HSE predicts that amorphous In$_2$O$_3$ containing one interstitial N$_2$ molecule (remark: a learned potential made the glass; not checked against measurements; a lower hop is often missed; one hop doesn't show how mobile it is; the sites that gave a value needn't be typical) has a spread (1σ) over sites adjacent to voids in the lowest barrier for an elementary N$_2$ diffusion step at charge 0 of 0.55 eV.

HSE gives interstitial molecular N$_2$ in amorphous indium zinc oxide (In:Zn = 1:2) (remark: a learned potential made the glass; not checked against measurements; a lower hop is often missed; one hop doesn't show how mobile it is) a spread (1σ) over sites adjacent to voids in the lowest barrier for an elementary N$_2$ diffusion step at charge 0 of 0.74 eV.

HSE gives an interstitial N$_2$ molecule in amorphous In-Ga-Zn oxide (In:Ga:Zn = 1:1:4) (remark: a learned potential made the glass; not checked against measurements; a lower hop is often missed; one hop doesn't show how mobile it is) a spread (1σ) over sites adjacent to voids in the lowest barrier for an elementary N$_2$ diffusion step at charge 0 of 0.63 eV.